DFT results

MS-PBEl predicts that neutral Cu in an interstitial position (Cu_i) in Cd2S6TeZn5 (space group #160) (pure-element reservoirs, 42-atom supercell) (remark: doubtful: it includes the strain energy of another functional's geometry) has a formation energy of 2.48 eV. BEEF-vdW predicts that a neutral Al-on-Ta antisite (site 3 of 3) in Ta3CrAl2C2 (space group P3m1) (32-atom cell, from the pure elements) (remark: doubtful: it includes the strain energy of another functional's geometry) has a formation energy of 1.53 eV. r2SCAN gives a neutral Li interstitial in Ba2HfSe4 (space group P21/m) (28-atom cell, from the pure elements) a formation energy of -0.23 eV. HSE06 gives a neutral Al-on-Ga antisite defect (Al_Ga) (site 1 of 3) in intermetallic Sr2ZnGa4Al3 (space group #115) (pure-element reservoirs, 30-atom supercell) (remark: doubtful: it includes the strain energy of another functional's geometry) a formation energy of 0.23 eV. MS1 gives a neutral N vacancy (next to 3 Mg, 2 Ta and 1 Ti) in Mg4Ta3TiN8 (space group R-3m) (32-atom cell, from the pure elements) (remark: doubtful: it includes the strain energy of another functional's geometry) a formation energy of 3.20 eV. r2SCAN gives a neutral Zr-on-Sc antisite in MgScZr (space group P4/nmm) (24-atom cell, from the pure elements) a formation energy of 0.10 eV. r2SCAN predicts that a neutral Te-on-Se antisite in Ge6S3SeTe2 (space group Pm) (48-atom cell, from the pure elements) (remark: doubtful: it includes the strain energy of another functional's geometry) has a formation energy of 0.56 eV. BEEF-vdW gives a neutral missing Sn atom (v_Sn) (site 1 of 6) in tin germanide Sn3Ge4 (space group #8) (42-atom supercell, Ge-rich conditions) (remark: doubtful: it includes the strain energy of another functional's geometry) a formation energy of -0.24 eV. r2SCAN+D3(BJ) predicts that a neutral In-on-Ba antisite defect (In_Ba) in barium indium phosphide BaInP (space group #129) (pure-element reservoirs, 24-atom supercell) (remark: doubtful: it includes the strain energy of another functional's geometry) has a formation energy of 3.31 eV. PBEsol predicts that a neutral Ga-on-Al antisite defect (Ga_Al) in indium gallium aluminum phosphide InGa3Al2P6 (space group #21) (pure-element reservoirs, 24-atom supercell) has a formation energy of 0.35 eV. PBEsol gives a neutral missing Sc atom (v_Sc) (8-fold site) in intermetallic MgSc4PtCu2 (space group #166) (pure-element reservoirs, 32-atom supercell) a formation energy of 1.57 eV. SevenNet-0 (machine-learned potential) predicts that a neutral Co-on-Ta antisite defect (Co_Ta) (next to 12 Co, 2 Nb and 2 Ta) in intermetallic TiTa2NbCo8 (space group #25) (pure-element reservoirs, 24-atom supercell) has a formation energy of 0.94 eV. SevenNet-l3i5 (machine-learned potential) gives a neutral missing Al atom (v_Al) (next to 12 Al) in intermetallic NiAl7 (space group #225) (64-atom supercell, Al-rich conditions) a formation energy of -0.25 eV. rVV10 gives a neutral missing S atom (v_S) (next to 1 Mo and 2 W) in Mo3S2Se6W (space group #6) (pure-element reservoirs, 24-atom supercell) a formation energy of 3.53 eV. mBEEF predicts that a neutral missing Rh atom (v_Rh) in intermetallic Mg4RhGa (space group #140) (pure-element reservoirs, 24-atom supercell) (remark: doubtful: it includes the strain energy of another functional's geometry) has a formation energy of 2.48 eV. BEEF-vdW gives a neutral missing As atom (v_As) (site 1 of 2) in cadmium arsenide CdAs2 (space group #92) (24-atom supercell, As-rich conditions) a formation energy of 1.22 eV.